Computed values

According to r2SCAN with HSE06 band edges, an O antisite on the Br site in tetragonal TbBi2O4Br in P4/mmm (in the growth limit that most favours this defect) (remark: further charges may be stable) has a formation energy for E_F in the middle of the band gap of 1.46 eV.
According to r2SCAN with HSE06 band edges, Zn on Mg's site in CsMgH3 in R-3m (site 3b at 0 0 0.5, in equilibrium with the phases into which the crystal would decompose) has a formation energy for E_F in the middle of the band gap of 1.30 eV.
According to r2SCAN with HSE06 band edges, a N-site vacancy in rhombohedral ScWN3 in R3c (in equilibrium with the competing phases the host would decompose into) (remark: further charges may be stable) has a formation energy for E_F in the middle of the band gap of -0.21 eV.
According to r2SCAN with HSE06 band edges, Pb-site Mo in rhombohedral PZT 50/50 in R3m (Wyckoff position 3a at (0, 0, 0), chemical potentials most favourable to the defect) has a formation energy for E_F in the middle of the band gap of 2.61 eV.
According to r2SCAN+rVV10 with HSE06 band edges, Re on W's site in WMoSe2S2 in P-6m2 (in the growth that favours it most) has a formation energy for E_F in the middle of the band gap of 0.95 eV.
According to r2SCAN+rVV10 with HSE06 band edges, In-site Fe in CuPt-ordered InAs0.5P0.5 (Wyckoff position 3a at (0, 0, 0.5), chemical potentials most favourable to the defect) has a formation energy for E_F in the middle of the band gap of 1.77 eV.
At the r2SCAN+rVV10 with HSE06 band edges level, a S antisite on the Se site in rhombohedral ordered CdSe0.2S0.8 in R3m (in the growth limit that most favours this defect) shows a formation energy for E_F in the middle of the band gap of -0.08 eV.
According to r2SCAN with HSE06 band edges, Co on Zn's site in Ag2CdZn3Ga2S8 in P1 (site 1a at 0.99 0.5 0.76, in the growth that favours it most) has a formation energy for E_F in the middle of the band gap of -0.01 eV.